Calculated properties

* tetragonal Sc-Hf-Pt compound ScHf<sub>2</sub>Pt<sub>2</sub> [P4/mbm], substitutional Ti impurity at the Sc site (Ti<sub>Sc</sub>), 1 in 6: HISS density of states within about 0.4 eV of the Fermi level 0.546 states/eV per atom
* TaPt4 [C2/m]: HSE06 hybrid DFT density of states within about 0.4 eV of the Fermi level 0.726 states/eV per atom
* monoclinic Sn<sub>4</sub>AsSeS<sub>2</sub> [P2/m]: DFT (PBEsol) density of states within about 0.4 eV of the Fermi level 0.378 states/eV per atom
* tetragonal V-Ni compound VNi [P4/nmm]: r2SCAN+rVV10 density of states within about 0.4 eV of the Fermi level 0.853 states/eV per atom
* tetragonal Ca-Zr-Ir compound CaZrIr<sub>2</sub> [P4/mmm], neutral Ca-on-Zr antisite (Ca<sub>Zr</sub>), 32-atom cell: HSE06 hybrid DFT density of states within about 0.4 eV of the Fermi level 0.295 states/eV per atom
* monoclinic Pd-Cu-Sn compound Pd<sub>4</sub>Cu<sub>3</sub>Sn<sub>2</sub> [C2/m], neutral Pd vacancy defect (v<sub>Pd</sub>) (next to 4 Cu, 4 Pd and 4 Sn), 36-atom cell: r2SCAN meta-GGA density of states within about 0.4 eV of the Fermi level 0.337 states/eV per atom
* triclinic Y<sub>3</sub>Te<sub>2</sub>S<sub>2</sub> [P-1]: SOGGA density of states within about 0.4 eV of the Fermi level 0.266 states/eV per atom
* Pt2SSe2Te [Pm], Sb substituting for Te (site 2 of 2), 1 in 4: rev-vdW-DF2 density of states within about 0.4 eV of the Fermi level 0.242 states/eV per atom
* Cr4SnSe8 [R-3m], neutral Cr vacancy (site 1 of 2), 26-atom cell: r2SCAN meta-GGA density of states within about 0.4 eV of the Fermi level 0.415 states/eV per atom, spin polarisation near the Fermi level 36.44 %, net spin moment of the cell 16.8 μB, largest spin moment on one atom 3.006 μB
* cubic Ti-Rh-Al compound Ti<sub>6</sub>Rh<sub>7</sub>Al<sub>16</sub> [Fm-3m]: DFT (PBEsol) density of states within about 0.4 eV of the Fermi level 0.548 states/eV per atom
* monoclinic Sr<sub>3</sub>CaIr<sub>2</sub>Au<sub>2</sub>In<sub>8</sub> [Cm]: r2SCAN meta-GGA density of states within about 0.4 eV of the Fermi level 0.440 states/eV per atom, energy of mixing from Sr2IrAuIn4 and Ca2IrAuIn4 in the Amm2 structure 0.242 meV/atom
* orthorhombic lanthanum palladium arsenide (La<sub>2</sub>PdAs) [Cmcm], neutral As vacancy defect (v<sub>As</sub>), 32-atom cell: SOGGA density of states within about 0.4 eV of the Fermi level 0.747 states/eV per atom